| crystal | space group | theory | result |
|---|---|---|---|
| CdHg2TeSe2 | I-4m2 | HSEsol | computed Eg^dir 0.16 eV; density ρ 7.37 g/cm^3; energy relative to competing phases 14 meV/atom |
| VTi2ZnN2 | P63/mmc | r²SCAN | magnetic moment 0.0 μ_B/atom |
| Cu2InAlTe4 | I-4 | r²SCAN | lattice thermal conductivity along the a axis at room temperature from the Boltzmann transport equation with r2SCAN 7.63 W/(m K); κL along b at room temperature (r2SCAN, phonon BTE) 7.63 W/(m K); c-axis κ_lat at room temperature from first-principles Boltzmann transport (r²SCAN) 7.12 W/(m K); phonon mean free path at 50% cumulative lattice thermal conductivity at room temperature (BTE, r2SCAN) 156.2 nm; κL (avg., isotopically pure, 300 K, r2SCAN-BTE) 7.57 W/(m K); relative weight of four-phonon processes in the scattering of heat-conducting phonons at room temperature (r2SCAN Boltzmann transport) 15.2 % |
| SrAg | Cmcm | r²SCAN | bulk modulus B0 30 GPa |